Simulation summary

Within PET-OMAD-S (machine-learned potential), indium gallium scandium arsenide (In$_4$GaScAs$_6$) (space group Pmm2) is found to have a volume of 27 A^3/atom.

Within MS1, Au$_2$CdZn intermetallic (space group P4/mmm) (Cmmm starting structure) is found to have a volume of 17 A^3/atom.